Computed values

* YBS3 (C2/m), +2.25% biaxial strain in the (001) plane: hybrid DFT (HSE06) unit-cell edge length a 10.97 Å, cell length b 8.229 Å, unit-cell edge length c 4.105 Å, volumetric mass density 3.516 g/cm3, mean nearest-neighbour distance 2.095 Å, minimum first-shell coordination distance d_min of Y 2.780 Å